Calculated properties

strontium hafnium nitride (SrHf2N3) (No. 12) by r2SCAN → ρ_calc 10.16 g cm⁻³, ΔE vs. competing phases 104 meV/atom, cohesive energy Ec 6.43 eV per atom, total density of states (TDOS) at EF 0.19 per eV per atom
S2 Sb1 (No. 12) by r2SCAN+rVV10 → ρ_calc 4.29 g cm⁻³, ΔE vs. competing phases 6 meV/atom, cohesive energy Ec 3.22 eV per atom
magnesium nickel rhodium oxide (Mg17Ni18RhO36) (No. 2) by r2SCAN+U → ρ_calc 5.36 g cm⁻³, ΔE vs. competing phases 25 meV/atom
La2 O5 Se2 Ta1 Y1 (No. 63) by r2SCAN → ρ_calc 6.20 g cm⁻³, ΔE vs. competing phases 1 meV/atom, cohesive energy Ec 6.81 eV per atom
Ca1 Ge2 O5 (No. 2) by r2SCAN → ρ_calc 4.83 g cm⁻³, ΔE vs. competing phases 6 meV/atom, cohesive energy Ec 5.26 eV per atom; vs experiment: Ca1 Ge2 O5 (phase not stated): density 4.86 g/cm³
lanthanum monoiodide (No. 187) by r2SCAN → ρ_calc 6.42 g cm⁻³, ΔE vs. competing phases 35 meV/atom, cohesive energy Ec 3.82 eV per atom, total density of states (TDOS) at EF 0.34 per eV per atom
La3Y2Pt3 intermetallic (No. 193) by r2SCAN → ρ_calc 9.28 g cm⁻³, ΔE vs. competing phases 30 meV/atom, cohesive energy Ec 5.65 eV per atom, total density of states (TDOS) at EF 0.90 per eV per atom
hafnium telluride (Hf2Te7) (No. 11) by r2SCAN+D4 → ρ_calc 7.00 g cm⁻³, ΔE vs. competing phases 31 meV/atom